Simulation summary

| compound | method | remark | result |
|---|---|---|---|
| film of Ir(001) on anatase-type TiO<sub>2</sub>(101) | r2SCAN+rVV10 | this method failed a lab check: a work of adhesion's change between two substrates | work of separation W<sub>sep</sub> 1.39 J m⁻²; work of adhesion (capped at twice the metal surface energy) 1.39 J m⁻²; contact angle (CA) 128 ° |
| Fe(110) [Im-3m]/Ba<sub>3</sub>As<sub>2</sub>O<sub>8</sub>(01-12) [R-3m] | r2SCAN+rVV10 | this method failed a lab check: work of separation | work of separation W<sub>sep</sub> 0.969 J m⁻² |
| CdS(110) [F-43m]/BaTiO<sub>3</sub>(010) [Amm2] | r2SCAN+rVV10 | - | work of separation W<sub>sep</sub> 1.17 J m⁻²; minimum interfacial distance 2.55 angstrom; interface dipole potential step ΔV 1.03 eV |
| RbDyO<sub>2</sub>(10-11) [R-3m]/AgInS<sub>2</sub>(110) [I-42d] | r2SCAN+rVV10 | - | work of separation W<sub>sep</sub> 1.08 J m⁻²; minimum interfacial distance 2.03 angstrom; interface dipole potential step ΔV -3.26 eV |
| Gd<sub>2</sub>O<sub>3</sub>(110) [Ia-3]/YScO<sub>3</sub>(100) [Pnma] | r2SCAN+rVV10 | - | work of separation W<sub>sep</sub> 1.78 J m⁻²; minimum interfacial distance 2.03 angstrom; interface dipole potential step ΔV -0.891 eV |
| film of Zn(0001) on BaF<sub>2</sub>(110) | r2SCAN+rVV10 | this method failed a lab check: a work of adhesion's change between two substrates | work of separation W<sub>sep</sub> 0.430 J m⁻²; work of adhesion (capped at twice the metal surface energy) 0.426 J m⁻²; contact angle (CA) 105 ° |
| Im-3m Nb(111) on Fm-3m HfO2(111) | r2SCAN+rVV10 | this method failed a lab check: work of separation | work of separation W<sub>sep</sub> 1.54 J m⁻² |
| Pd(100) [Fm-3m]/TaN(100) [Fm-3m], coincidence cell 2 | r2SCAN+rVV10 | - | work of separation W<sub>sep</sub> 3.57 J m⁻²; minimum interfacial distance 2.38 angstrom; contact potential difference Φ(Pd) − Φ(TaN) 2.12 eV |
| FeSe<sub>2</sub>(101) [Pnnm]/BaSnO<sub>3</sub>(100) [Pm-3m] | r2SCAN+rVV10 | - | work of separation W<sub>sep</sub> 0.768 J m⁻²; minimum interfacial distance 2.74 angstrom; interface dipole potential step ΔV -0.603 eV |
| GeO<sub>2</sub>(100) [P4<sub>2</sub>/mnm]/SrCuAs(0001) [P6<sub>3</sub>/mmc], coincidence cell 3 | r2SCAN+rVV10 | - | work of separation W<sub>sep</sub> 1.55 J m⁻²; minimum interfacial distance 2.46 angstrom; interface dipole potential step ΔV 3.67 eV |
| AgCl(100) [Fm-3m]/SnF<sub>4</sub>(001) [I4/mmm] | r2SCAN+rVV10 | - | work of separation W<sub>sep</sub> 0.357 J m⁻²; minimum interfacial distance 2.42 angstrom; interface dipole potential step ΔV -1.23 eV |
| P63/mmc Ti2AlN(0001) on P4/mmm Sr2Nb5O9(001) | r2SCAN+rVV10 | - | work of separation W<sub>sep</sub> 2.30 J m⁻²; minimum interfacial distance 2.08 angstrom; contact potential difference Φ(Ti<sub>2</sub>AlN) − Φ(Sr<sub>2</sub>Nb<sub>5</sub>O<sub>9</sub>) 1.92 eV |
| V<sub>2</sub>AlC(0001) [P6<sub>3</sub>/mmc]/LaSn<sub>3</sub>(111) [Pm-3m] | r2SCAN+rVV10 | - | work of separation W<sub>sep</sub> 3.02 J m⁻²; minimum interfacial distance 2.64 angstrom; contact potential difference Φ(V<sub>2</sub>AlC) − Φ(LaSn<sub>3</sub>) 1.14 eV |
| TiRe(100) [Pm-3m]/ZnIn<sub>2</sub>Te<sub>4</sub>(100) [I-4] | r2SCAN+rVV10 | this method failed a lab check: work of separation | work of separation W<sub>sep</sub> 2.55 J m⁻² |
| Mo(110) [Im-3m]/Si<sub>2</sub>N<sub>2</sub>O(110) [Cmc2<sub>1</sub>] | r2SCAN+rVV10 | this method failed a lab check: work of separation | work of separation W<sub>sep</sub> 2.48 J m⁻² |
| TiO<sub>2</sub>(100) [P4<sub>2</sub>/mnm]/Gd<sub>2</sub>O<sub>3</sub>(110) [Ia-3] | r2SCAN+rVV10 | - | work of separation W<sub>sep</sub> 1.16 J m⁻²; minimum interfacial distance 1.75 angstrom; interface dipole potential step ΔV 2.41 eV |